monoclinic InSb₂S₄F [C2/m], holes by HSE06+SOC → Seebeck coefficient at 600 K and a carrier concentration of 1e+18 cm⁻³ 669 μV/K, Seebeck coefficient at 600 K and a carrier concentration of 1e+19 cm⁻³ 471 μV/K, Seebeck coefficient at 600 K and a carrier concentration of 1e+20 cm⁻³ 274 μV/K, Seebeck coefficient at 600 K and a carrier concentration of 1e+21 cm⁻³ 104 μV/K
BaSrOTe [P4/nmm], electrons by r2SCAN+SOC → Seebeck coefficient at 600 K and a carrier concentration of 1e+18 cm⁻³ -481 μV/K, Seebeck coefficient at 600 K and a carrier concentration of 1e+19 cm⁻³ -286 μV/K, Seebeck coefficient at 600 K and a carrier concentration of 1e+20 cm⁻³ -115 μV/K
tetragonal Ba₄YCuW₂O₁₂ [P4/mmm], electrons in the conduction band by HSE06+SOC → Seebeck coefficient at 600 K and a carrier concentration of 1e+18 cm⁻³ -579 μV/K, Seebeck coefficient at 600 K and a carrier concentration of 1e+19 cm⁻³ -381 μV/K, Seebeck coefficient at 600 K and a carrier concentration of 1e+20 cm⁻³ -184 μV/K, Seebeck coefficient at 600 K and a carrier concentration of 1e+21 cm⁻³ -36 μV/K
monoclinic Zn₂Ni₃O₈ [C2/m], electrons in the conduction band by HSE06+SOC → Seebeck coefficient at 600 K and a carrier concentration of 1e+18 cm⁻³ -740 μV/K, Seebeck coefficient at 600 K and a carrier concentration of 1e+19 cm⁻³ -542 μV/K, Seebeck coefficient at 600 K and a carrier concentration of 1e+20 cm⁻³ -347 μV/K, Seebeck coefficient at 600 K and a carrier concentration of 1e+21 cm⁻³ -171 μV/K
orthorhombic Ag₂CdSnTe₂Se₂ [Fmm2], holes by r2SCAN+SOC (remark: The undoped crystal's own electrons and holes change the coefficient by 10 μV/K or more up to 10¹⁹ per cm³ at 300 K, up to 10²⁰ at 600 K and up to 10²⁰ at 900 K, and the second set's often at heavier doping and lower temperature too. Those values, of which some even have their sign reversed, hang on the gap, and on giving electrons and holes the same relaxation time. r2SCAN usually makes a gap too narrow. HSE06 gives these bands a gap of 0.35 eV) → Seebeck coefficient at 600 K and a carrier concentration of 1e+18 cm⁻³ -22 μV/K, Seebeck coefficient at 600 K and a carrier concentration of 1e+19 cm⁻³ 85 μV/K, Seebeck coefficient at 600 K and a carrier concentration of 1e+20 cm⁻³ 204 μV/K, Seebeck coefficient at 600 K and a carrier concentration of 1e+21 cm⁻³ 89 μV/K
orthorhombic Ba₂InGaO₅ [Imma], holes by HSE06+SOC → Seebeck coefficient at 600 K and a carrier concentration of 1e+18 cm⁻³ 586 μV/K, Seebeck coefficient at 600 K and a carrier concentration of 1e+19 cm⁻³ 388 μV/K, Seebeck coefficient at 600 K and a carrier concentration of 1e+20 cm⁻³ 191 μV/K, Seebeck coefficient at 600 K and a carrier concentration of 1e+21 cm⁻³ 32 μV/K
triclinic BiCuW₂O₈ [P-1], holes by r2SCAN+SOC (remark: The undoped crystal's own electrons and holes change the coefficient by 10 μV/K or more up to 10¹⁸ per cm³ at 600 K and up to 10¹⁹ at 900 K, and the second set's often at heavier doping and lower temperature too. Those values, of which some even have their sign reversed, hang on the gap, and on giving electrons and holes the same relaxation time. r2SCAN usually makes a gap too narrow. HSE06 gives these bands a gap of 1.81 eV; The holes are so heavy that they may hop rather than move in bands, which the calculation assumes) → Seebeck coefficient at 600 K and a carrier concentration of 1e+18 cm⁻³ 719 μV/K, Seebeck coefficient at 600 K and a carrier concentration of 1e+19 cm⁻³ 574 μV/K, Seebeck coefficient at 600 K and a carrier concentration of 1e+20 cm⁻³ 375 μV/K, Seebeck coefficient at 600 K and a carrier concentration of 1e+21 cm⁻³ 176 μV/K
orthorhombic In₅S₅Br [Pmn2₁], holes by r2SCAN+SOC → Seebeck coefficient at 600 K and a carrier concentration of 1e+18 cm⁻³ 589 μV/K, Seebeck coefficient at 600 K and a carrier concentration of 1e+19 cm⁻³ 391 μV/K, Seebeck coefficient at 600 K and a carrier concentration of 1e+20 cm⁻³ 198 μV/K, Seebeck coefficient at 600 K and a carrier concentration of 1e+21 cm⁻³ 39 μV/K